(110)-oriented Ag2CaIn surface (space group Fm-3m, cubic), 4.9 Å film by DFT (PBEsol) → density of states within about 0.2 eV of the Fermi level 0.544 states/eV per atom
(110)-oriented V3W5 surface (space group P4/mmm, tetragonal), 6.5 Å film by r²SCAN+SOC → density of states within about 0.2 eV of the Fermi level 1.030 states/eV per atom
(11-20)-oriented AgCu2Ni surface (space group R3m, rhombohedral), 6.6 Å film by vdW-DF-cx → density of states within about 0.2 eV of the Fermi level 0.682 states/eV per atom, spin polarisation near the Fermi level -32.83 %, largest spin moment on one atom 0.484 μB
(101)-oriented In4Sn surface (space group P4/nbm, tetragonal), 9.2 Å film by SG4 → density of states within about 0.2 eV of the Fermi level 0.415 states/eV per atom
(100)-oriented ordered Mn2Ga0.5Al2.5 surface (space group C2/m, monoclinic), 5.9 Å film by r²SCAN+rVV10 → density of states within about 0.2 eV of the Fermi level 0.455 states/eV per atom, spin polarisation near the Fermi level -8.92 %, largest spin moment on one atom 4.073 μB
(001)-oriented NiPTi surface (space group Pnma, orthorhombic), 13.7 Å film by HSE06 hybrid DFT → density of states within about 0.2 eV of the Fermi level 0.506 states/eV per atom
(10-10)-oriented AlTe2Y6 surface (space group P-62m, hexagonal), 7.1 Å film by DFT (PBEsol) → density of states within about 0.2 eV of the Fermi level 1.319 states/eV per atom
(110)-oriented Au5Pt4 surface (space group I4/mmm, tetragonal), 18.1 Å film by r²SCAN+D3(BJ)-ATM+SOC → density of states within about 0.2 eV of the Fermi level 0.719 states/eV per atom
C2Ge2Nb3Ti (space group P3m1, trigonal) by HSE06 hybrid DFT → density of states within about 0.2 eV of the Fermi level 0.390 states/eV per atom
(110)-oriented RuSc2Sn surface (space group P4/mmm, tetragonal), 9.1 Å film by vdW-DF-cx (remark: doubtful) → density of states within about 0.2 eV of the Fermi level 0.859 states/eV per atom
(001)-oriented Ag2Pd surface (space group I4/mmm, tetragonal), 17.8 Å film by DFT-LDA → density of states within about 0.2 eV of the Fermi level 0.350 states/eV per atom
(010)-oriented Al2MgPdPt2Zr3 surface (space group Amm2, orthorhombic), 18.6 Å film by BEEF-vdW → density of states within about 0.2 eV of the Fermi level 0.745 states/eV per atom
(100)-oriented BCu2Se3 surface (space group Cmc2_1, orthorhombic), 16.4 Å film by DFT (PBEsol) → density of states within about 0.2 eV of the Fermi level 0.613 states/eV per atom
(101)-oriented Hf5MoRu4 surface (space group P4/mmm, tetragonal), 12.6 Å film by DFT (PBEsol) → density of states within about 0.2 eV of the Fermi level 0.599 states/eV per atom
As2SSc3 (space group P-3m1, trigonal) by r²SCAN+D3(BJ) → density of states within about 0.2 eV of the Fermi level 0.291 states/eV per atom
Ir4CuAl5 (space group P4/mmm) by OFR2 → density of states within about 0.2 eV of the Fermi level 0.199 states/eV per atom
(10-10)-oriented Al5CuY3 surface (space group P-62m, hexagonal), 12.0 Å film by r²SCAN+D3(BJ)-ATM (remark: doubtful) → density of states within about 0.2 eV of the Fermi level 0.443 states/eV per atom
Sr4Mg3Ag (space group P4/mmm), (110) surface, 5.7 Å film by DFT-LDA (remark: doubtful) → density of states within about 0.2 eV of the Fermi level 0.760 states/eV per atom
(010)-oriented Sb6Y5Zr surface (space group C2/m, monoclinic), 12.8 Å film by HSE06 hybrid DFT → density of states within about 0.2 eV of the Fermi level 0.242 states/eV per atom
(110)-oriented BaCaSr4 surface (space group P4/mmm, tetragonal), 13.3 Å film by r²SCAN+SOC → density of states within about 0.2 eV of the Fermi level 1.385 states/eV per atom
S2Se4Sn2Ti (space group C2/m, monoclinic) by DFT-LDA → density of states within about 0.2 eV of the Fermi level 0.237 states/eV per atom
Pd3Sc2Sn2 (space group R3m, rhombohedral) by DFT-LDA → density of states within about 0.2 eV of the Fermi level 0.678 states/eV per atom
TiIr, (010) film, about 8 Å thick ({110} on the underlying tetragonal axes), with Pt for the outermost Ir by DFT (PBEsol) → density of states within about 0.2 eV of the Fermi level 1.274 states/eV per atom
(100)-oriented AgHfZn surface (space group I4mm, tetragonal), 7.6 Å film by LDA (VWN) → density of states within about 0.2 eV of the Fermi level 0.810 states/eV per atom